First-principles data

Task: estimate the vdW-DF3-opt2 result for BiSn4In10 (I4/m, tetragonal).
Answer: average DOS within approximately ±0.4 eV of the Fermi level 0.438 states/eV per atom

Q: What does DFT (r2SCAN) give for Mo substituting for Ti in C49 TiSi2 (Cmcm) (10% Mo)?
A: The unit-cell edge length a is 3.516 Å, the b-axis lattice constant is 13.49 Å, the c-axis length is 3.571 Å, the average bond length at the dopant site (10 nearest neighbors) is 2.665 Å and the relative change in mean atomic volume is -0.363 %.

Task: estimate the DFT (LDA) result for AgIn4AlTe8 (P-42m).
Answer: VRH shear modulus G 16.08 GPa, VRH Young's modulus 41.99 GPa, elastic modulus C11 50.38 GPa and elastic modulus C12 28.63 GPa

Q: What does HSEsol give for the (100) face of CaNaClBr2 (Cmcm, orthorhombic) (film thickness 4.1 Å)?
A: The theoretical direct band gap is 5.130 eV.

Q: What does rVV10 give for a sheet of BiSb2GaSe6 (Cm, monoclinic) (1L) (remark: doubtful)?
A: The valence band maximum below the vacuum level is 5.60 eV.

Q: What does DFT-PBEsol give for Ga2AuKTe4 (I-4, tetragonal)?
A: The average DOS within approximately ±0.4 eV of the Fermi level is 0.255 states/eV per atom.

Task: estimate the DFT-PBEsol result for the (11-20) surface of NiAgCu3 (R3m) (7.8 Å film).
Answer: average DOS within approximately ±0.2 eV of the Fermi level 0.591 states/eV per atom, near-E_F spin polarization -29.24 % and maximum local spin moment 0.473 μ_B

Task: estimate the DFT-PBEsol result for MnRh5Cu2 (I4/mmm).
Answer: unit-cell edge length a 3.766 Å, c-axis length 14.44 Å, density 11.30 g/cc, mean nearest-neighbor separation 2.607 Å and shortest interatomic distance 2.606 Å

Q: What does DFT (r2SCAN) give for Pt substituting for Co in ZrTaCoSi2 (I-4m2) (1 in 5)?
A: The average DOS within approximately ±0.4 eV of the Fermi level is 0.592 states/eV per atom, the near-E_F spin polarization is 0.75 %, the M_tot per cell is 8.894 μ_B and the maximum local spin moment is 1.566 μ_B.

Q: What does PET-MAD-S 1.6 (machine-learned potential) give for the (010) face of HgMgSe2 (Cm, monoclinic) (film thickness 10.7 Å)?
A: The surface energy is 0.37 J m⁻².

Task: estimate the hybrid DFT (HSE06) result for Ti replacing Y in CoYSi (P4/nmm, tetragonal) (1/8 substitution).
Answer: energy of substitution 0.86 eV

Task: estimate the DFT (r2SCAN) result for the (010) face of Ag5IrSc6 (Cmmm, orthorhombic) (film thickness 21.4 Å).
Answer: mean nearest-neighbor separation 2.836 Å, geometric slab thickness excluding atomic radii 19.11 Å and shortest interatomic distance 2.705 Å

Task: estimate the PET-MAD-S 1.6 (machine-learned potential) result for Zn4HgSeTe4 (Cm, monoclinic).
Answer: VRH shear modulus G 22.51 GPa, VRH Young's modulus 58.18 GPa, VRH Poisson's ratio 0.292, longitudinal wave velocity of the polycrystalline aggregate 3.539 km/s, S-wave velocity of the polycrystalline material 1.917 km/s and elastic Debye temperature θ_D 208.5 K

Task: estimate the HSE03 result for Ta replacing Hf in Bi4Zr3Hf (Pmmn, orthorhombic) (1/4 substitution).
Answer: average DOS within approximately ±0.4 eV of the Fermi level 0.502 states/eV per atom

Q: What does OFR2 give for In2Ag3Au3 (Pmmm, orthorhombic)?
A: The theoretical energy gap is 0.00 eV.

Task: estimate the MS1 result for Al substituting for Ti in TiSnS2Se2 (P-3m1) (1 in 4).
Answer: theoretical max. energy gap near E_F 0.429 eV and theoretical E_LUMO − E_HOMO 0.000 eV

Task: estimate the rev-vdW-DF2 result for In6TeS3Se2 (Cm, monoclinic).
Answer: V/N 29.4 Å³ per atom

Task: estimate the DFT (r2SCAN) result for neutral antisite Sc on the Ti sublattice in Ti3ScSr4O12 (Im-3m, cubic) (supercell size: 40 atoms, reference: pure elements).
Answer: formation energy 2.46 eV

Task: estimate the DFT-PBEsol result for La substituting for Y in ThSi2-type YSi2 (I41/amd) (1 in 10).
Answer: average DOS within approximately ±0.4 eV of the Fermi level 0.446 states/eV per atom

Task: estimate the HSEsol result for Ir3FeRu (C2/m, monoclinic).
Answer: theoretical energy gap 0.00 eV

Task: estimate the r2SCAN+rVV10 result for Cu2NiBa (R-3m, rhombohedral).
Answer: V/N 20.2 Å³ per atom

Task: estimate the WC result for Al2Sc6O (Fm-3m, cubic).
Answer: average DOS within approximately ±0.4 eV of the Fermi level 0.958 states/eV per atom

Q: What does DFT (LDA) give for the (101) face of Ga4V2Zr (I4/mmm, tetragonal) (film thickness 4.0 Å)?
A: The theoretical energy gap is 0.00 eV.

Q: What does r2SCAN+SOC give for the (110) face of W4Nb (C2/m, monoclinic) (film thickness 12.7 Å)?
A: The average DOS within approximately ±0.2 eV of the Fermi level is 0.599 states/eV per atom.